crystal, system, method, remark, result
an isolated pair of neutral H and Ni atoms, "lowest electronic state found, head-on collision, by centre-of-mass energy", scalar-relativistic Hartree-Fock, not checked against measurements, distance of closest approach (at 1 eV) 1.163 Å; distance of closest approach (at 3 eV) 1.037 Å; distance of closest approach (at 10 eV) 0.819 Å; distance of closest approach (at 30 eV) 0.613 Å; distance of closest approach (at 100 eV) 0.4216 Å; distance of closest approach (at 300 eV) 0.2819 Å
isolated Si⁰–Y⁰ atom pair, "b = 0 trajectory on the lowest electronic state found, as a function of relative translational energy", scalar-relativistic Hartree-Fock, not checked against measurements, distance of closest approach (at 1000 eV) 0.517 Å; distance of closest approach (at 3000 eV) 0.3408 Å
an isolated pair of neutral He and B atoms, "lowest electronic state found, head-on collision, by centre-of-mass energy", scalar-relativistic ωB97M-V, not checked against measurements, distance of closest approach (at 1 eV) 1.510 Å; distance of closest approach (at 3 eV) 1.082 Å; distance of closest approach (at 10 eV) 0.768 Å; distance of closest approach (at 30 eV) 0.562 Å; distance of closest approach (at 100 eV) 0.3643 Å; distance of closest approach (at 300 eV) 0.207 Å
isolated Ne⁰–Bi⁰ atom pair, "b = 0 trajectory on the lowest electronic state found, as a function of relative translational energy", scalar-relativistic r2SCAN, "not checked against measurements; lacks spin-orbit coupling, which matters here", distance of closest approach (at 1 eV) 2.333 Å; distance of closest approach (at 3 eV) 1.975 Å; distance of closest approach (at 10 eV) 1.577 Å; distance of closest approach (at 30 eV) 1.300 Å; distance of closest approach (at 100 eV) 1.025 Å
isolated I⁰–Ta⁰ atom pair, "b = 0 trajectory on the lowest electronic state found, as a function of relative translational energy", scalar-relativistic r2SCAN, "not checked against measurements; lacks spin-orbit coupling, which matters here", distance of closest approach (at 1 eV) 2.036 Å; distance of closest approach (at 3 eV) 1.957 Å; distance of closest approach (at 10 eV) 1.788 Å; distance of closest approach (at 30 eV) 1.564 Å; distance of closest approach (at 100 eV) 1.270 Å; distance of closest approach (at 300 eV) 1.002 Å
isolated Ru⁰–Pt⁰ atom pair, "b = 0 trajectory on the lowest electronic state found, as a function of relative translational energy", scalar-relativistic PBE0, not checked against measurements, distance of closest approach (at 300 eV) 0.963 Å; distance of closest approach (at 1000 eV) 0.733 Å; distance of closest approach (at 3000 eV) 0.538 Å
isolated F⁰–Mg⁰ atom pair, "b = 0 trajectory on the lowest electronic state found, as a function of relative translational energy", scalar-relativistic MP2, not checked against measurements, distance of closest approach (at 1 eV) 1.280 Å; distance of closest approach (at 3 eV) 1.236 Å; distance of closest approach (at 10 eV) 1.131 Å; distance of closest approach (at 30 eV) 0.977 Å; distance of closest approach (at 100 eV) 0.717 Å; distance of closest approach (at 300 eV) 0.4918 Å
isolated C⁰–Ca⁰ atom pair, "b = 0 trajectory on the lowest electronic state found, as a function of relative translational energy", scalar-relativistic CCSD(T), not checked against measurements, distance of closest approach (at 1000 eV) 0.3212 Å; distance of closest approach (at 3000 eV) 0.1923 Å
isolated H⁰–Rh⁰ atom pair, "b = 0 trajectory on the lowest electronic state found, as a function of relative translational energy", scalar-relativistic ωB97M-V, not checked against measurements, distance of closest approach (at 1000 eV) 0.1903 Å; distance of closest approach (at 3000 eV) 0.1021 Å
an isolated pair of neutral As and Se atoms, "lowest electronic state found, head-on collision, by centre-of-mass energy", scalar-relativistic Hartree-Fock, not checked against measurements, distance of closest approach (at 1 eV) 1.832 Å; distance of closest approach (at 3 eV) 1.730 Å; distance of closest approach (at 10 eV) 1.555 Å; distance of closest approach (at 30 eV) 1.337 Å; distance of closest approach (at 100 eV) 1.057 Å; distance of closest approach (at 300 eV) 0.818 Å
isolated Li⁰–Pb⁰ atom pair, "b = 0 trajectory on the lowest electronic state found, as a function of relative translational energy", scalar-relativistic CCSD(T), not checked against measurements, distance of closest approach (at 300 eV) 0.567 Å; distance of closest approach (at 1000 eV) 0.3669 Å; distance of closest approach (at 3000 eV) 0.2283 Å
isolated K⁰–Tc⁰ atom pair, "b = 0 trajectory on the lowest electronic state found, as a function of relative translational energy", scalar-relativistic LDA, not checked against measurements, distance of closest approach (at 1 eV) 1.888 Å; distance of closest approach (at 3 eV) 1.736 Å; distance of closest approach (at 10 eV) 1.535 Å; distance of closest approach (at 30 eV) 1.305 Å; distance of closest approach (at 100 eV) 1.030 Å; distance of closest approach (at 300 eV) 0.802 Å
isolated Cu⁰–Pt⁰ atom pair, "b = 0 trajectory on the lowest electronic state found, as a function of relative translational energy", scalar-relativistic Hartree-Fock, "not checked against measurements; lacks spin-orbit coupling, which matters here", distance of closest approach (at 1 eV) 2.005 Å; distance of closest approach (at 3 eV) 1.851 Å; distance of closest approach (at 10 eV) 1.618 Å; distance of closest approach (at 30 eV) 1.380 Å; distance of closest approach (at 100 eV) 1.108 Å
isolated Mn⁰–As⁰ atom pair, "b = 0 trajectory on the lowest electronic state found, as a function of relative translational energy", scalar-relativistic CCSD(T), not checked against measurements, distance of closest approach (at 1 eV) 1.889 Å; distance of closest approach (at 3 eV) 1.744 Å; distance of closest approach (at 10 eV) 1.517 Å; distance of closest approach (at 300 eV) 0.782 Å; distance of closest approach (at 1000 eV) 0.545 Å
isolated N⁰–Zn⁰ atom pair, "b = 0 trajectory on the lowest electronic state found, as a function of relative translational energy", scalar-relativistic CCSD(T), not checked against measurements, distance of closest approach (at 10 eV) 1.221 Å; distance of closest approach (at 30 eV) 1.001 Å; distance of closest approach (at 100 eV) 0.750 Å; distance of closest approach (at 300 eV) 0.552 Å; distance of closest approach (at 1000 eV) 0.3757 Å; distance of closest approach (at 3000 eV) 0.232 Å
isolated Na⁰–Se⁰ atom pair, "b = 0 trajectory on the lowest electronic state found, as a function of relative translational energy", scalar-relativistic ωB97M-V, not checked against measurements, distance of closest approach (at 1 eV) 1.833 Å; distance of closest approach (at 3 eV) 1.703 Å; distance of closest approach (at 10 eV) 1.459 Å; distance of closest approach (at 30 eV) 1.171 Å; distance of closest approach (at 100 eV) 0.891 Å; distance of closest approach (at 300 eV) 0.676 Å